First-principles data

Br-doped Ir(111) (one substitutional dopant, site 4.4 Å below the surface) by BEEF-vdW on rescaled rev-vdW-DF2 geometries (remark: the same calculation in rev-vdW-DF2 missed its lab check on pure metals) → substitution energy (Br taken from gaseous HBr minus ½ H2, Ir returned to solid Ir) 4.92 eV
Sn-doped Rh(110) (one substitutional dopant, site 4.0 Å below the surface) by RPBE on rescaled rev-vdW-DF2 geometries (remark: the same calculation in rev-vdW-DF2 missed its lab check on pure metals) → substitution energy (Sn taken from solid α-Sn, Rh returned to solid Rh) -0.59 eV
Nb_Al defect 2.5 Å beneath the Al/Sc-terminated (111) surface of Al3Sc by RPBE on rescaled rev-vdW-DF2 geometries (remark: the same calculation in rev-vdW-DF2 missed its lab check on pure metals) → substitution energy (Nb taken from solid Nb, Al returned to solid Al) 0.96 eV, segregation energy (from the like site 4.9 Å deep, negative if this site is favored) -0.12 eV
single F-for-Si substitution 2.3 Å deep in the Mo/Si-terminated (110) slab of tetragonal MoSi2 by RPBE on rescaled rev-vdW-DF2 geometries (remark: the same calculation in rev-vdW-DF2 missed its lab check on pure metals) → substitution energy (F taken from gaseous HF minus ½ H2, Si returned to solid Si) 3.79 eV, segregation energy (from the like site 4.5 Å deep, negative if this site is favored) 0.08 eV
Zr_Ni defect 4.0 Å beneath the Ni/Si-terminated (111) surface of NiSi, shortest axis b, longest axis c by rev-vdW-DF2 (remark: this method missed its lab check on pure metals; metastable, as a structure with a displaced host atom lies lower) → substitution energy (Zr taken from solid Zr, Ni returned to ferromagnetic solid Ni) 1.90 eV
single Mg-for-Al substitution in the surface plane of CoAl(110) with mixed Al/Co termination by r2SCAN+rVV10 on rescaled rev-vdW-DF2 geometries (remark: the same calculation in rev-vdW-DF2 missed its lab check on pure metals; the slab may have a lower magnetic state) → substitution energy (Mg taken from solid Mg, Al returned to solid Al) 1.09 eV, segregation energy (from the like site 4.1 Å deep, negative if this site is favored) -0.55 eV
Cl-doped W(100) (one substitutional dopant, site 4.6 Å below the surface) by rev-vdW-DF2 (remark: this method missed its lab check on pure metals) → substitution energy (Cl taken from gaseous HCl minus ½ H2, W returned to solid W) 5.09 eV
Br-doped Ru(10-11) (one substitutional dopant, site 0.3 Å below the surface), Br moves off-site on relaxation by BEEF-vdW on rescaled rev-vdW-DF2 geometries (remark: the same calculation in rev-vdW-DF2 missed its lab check on pure metals) → substitution energy (Br taken from gaseous HBr minus ½ H2, Ru returned to solid Ru) -0.67 eV, segregation energy (from the like site 4.4 Å deep, negative if this site is favored) -4.99 eV
NbSi2(10-12) slab with one Ru atom substituted at the Nb site 0.7 Å below its Si-terminated surface by BEEF-vdW on rescaled rev-vdW-DF2 geometries (remark: the same calculation in rev-vdW-DF2 missed its lab check on pure metals) → substitution energy (Ru taken from solid Ru, Nb returned to solid Nb) -0.25 eV, segregation energy (from the like site 4.1 Å deep, negative if this site is favored) -0.91 eV
Ag substituting for one Si atom at a depth of 1.9 Å in Si-terminated PtSi(011), shortest axis b, longest axis c by r2SCAN+rVV10 on rescaled rev-vdW-DF2 geometries (remark: the same calculation in rev-vdW-DF2 missed its lab check on pure metals) → substitution energy (Ag taken from solid Ag, Si returned to solid Si) 1.69 eV, segregation energy (from the like site 5.1 Å deep, negative if this site is favored) 0.49 eV
As-doped Ti(0001) (one substitutional dopant, site 2.2 Å below the surface) by RPBE on rescaled rev-vdW-DF2 geometries (remark: the same calculation in rev-vdW-DF2 missed its lab check on pure metals; magnetic, but relaxed without spin) → substitution energy (As taken from gaseous AsH3 minus 3/2 H2, Ti returned to solid Ti) -1.67 eV, segregation energy (from the like site 4.5 Å deep, negative if this site is favored) 0.29 eV
As in place of one Cu atom 5.4 Å below the Cu(100) surface by r2SCAN+rVV10 on rescaled rev-vdW-DF2 geometries (remark: the same calculation in rev-vdW-DF2 missed its lab check on pure metals) → substitution energy (As taken from gaseous AsH3 minus 3/2 H2, Cu returned to solid Cu) -0.43 eV
Sb-doped Mo(110) (one substitutional dopant, site 4.4 Å below the surface) by RPBE on rescaled rev-vdW-DF2 geometries (remark: the same calculation in rev-vdW-DF2 missed its lab check on pure metals) → substitution energy (Sb taken from gaseous SbH3 minus 3/2 H2, Mo returned to solid Mo) -0.16 eV
N in place of one Al atom in the top plane of the Al-terminated Al3Ta(110) surface, N relaxes off the site by BEEF-vdW on rescaled rev-vdW-DF2 geometries (remark: the same calculation in rev-vdW-DF2 missed its lab check on pure metals) → substitution energy (N taken from gaseous NH3 minus 3/2 H2, Al returned to solid Al) 1.94 eV, segregation energy (from the like site 5.3 Å deep, negative if this site is favored) -0.73 eV
RuSi(110) (CsCl prototype, Ru/Si termination) with Hf on one Si site 4.2 Å deep by RPBE on rescaled rev-vdW-DF2 geometries (remark: the same calculation in rev-vdW-DF2 missed its lab check on pure metals) → substitution energy (Hf taken from solid Hf, Si returned to solid Si) -0.28 eV
Sb in place of one Si atom in the top plane of the Co/Si-terminated CoSi(100) surface by BEEF-vdW on rescaled rev-vdW-DF2 geometries (remark: the same calculation in rev-vdW-DF2 missed its lab check on pure metals; the clean slab may be magnetic) → substitution energy (Sb taken from gaseous SbH3 minus 3/2 H2, Si returned to solid Si) -1.45 eV
C in place of one Co atom 1.9 Å below the ferromagnetic Co(0001) surface, C relaxes off the site by BEEF-vdW on rescaled rev-vdW-DF2 geometries (remark: the same calculation in rev-vdW-DF2 missed its lab check on pure metals) → substitution energy (C taken from gaseous CH4 minus 2 H2, Co returned to ferromagnetic solid Co) 3.78 eV, segregation energy (from the like site 4.0 Å deep, negative if this site is favored) 0.06 eV
S_Si defect in the first atomic layer of Si-terminated t-WSi2(112), S moves off-site on relaxation by rev-vdW-DF2 (remark: this method missed its lab check on pure metals) → substitution energy (S taken from gaseous H2S minus H2, Si returned to solid Si) -0.63 eV, segregation energy (from the like site 4.4 Å deep, negative if this site is favored) -1.50 eV
B_Si in CoSi2(110) (Co/Si-terminated, site depth 3.8 Å) by BEEF-vdW on rescaled rev-vdW-DF2 geometries (remark: the same calculation in rev-vdW-DF2 missed its lab check on pure metals) → substitution energy (B taken from gaseous BH3 minus 3/2 H2, Si returned to solid Si) 0.42 eV
substitutional H at the Ti site 4.7 Å below the Si-terminated C54-TiSi2(111) surface, axes a < b < c, H sits at the side of the vacancy, whose formation is included by r2SCAN+rVV10 on rescaled rev-vdW-DF2 geometries (remark: the same calculation in rev-vdW-DF2 missed its lab check on pure metals; the clean surface is partly reconstructed) → substitution energy (H taken from gaseous ½ H2, Ti returned to solid Ti) 4.12 eV
substitutional W (Si site, 2.6 Å deep) in Si-terminated RhSi(011) (MnP prototype), shortest axis b, longest axis c by RPBE on rescaled rev-vdW-DF2 geometries (remark: the same calculation in rev-vdW-DF2 missed its lab check on pure metals; a whole plane shifted sideways, so it may depend on the slab's size) → substitution energy (W taken from solid W, Si returned to solid Si) 2.73 eV
Mo3Si(110) slab with one Al atom substituted at the Mo site 2.4 Å below its Si-terminated surface by rev-vdW-DF2 (remark: this method missed its lab check on pure metals) → substitution energy (Al taken from solid Al, Mo returned to solid Mo) 0.67 eV, segregation energy (from the like site 4.1 Å deep, negative if this site is favored) -0.07 eV
Sn_Ir in IrAl(110) (Al/Ir-terminated, site depth 2.3 Å) by r2SCAN+rVV10 on rescaled rev-vdW-DF2 geometries (remark: the same calculation in rev-vdW-DF2 missed its lab check on pure metals) → substitution energy (Sn taken from solid α-Sn, Ir returned to solid Ir) 3.10 eV, segregation energy (from the like site 4.4 Å deep, negative if this site is favored) -1.22 eV
Cl in place of one Si atom 0.4 Å below the Si-terminated ZrSi2(021) surface, axes c < a < b by rev-vdW-DF2 (remark: this method missed its lab check on pure metals) → substitution energy (Cl taken from gaseous HCl minus ½ H2, Si returned to solid Si) -1.09 eV, segregation energy (from the like site 5.3 Å deep, negative if this site is favored) -2.74 eV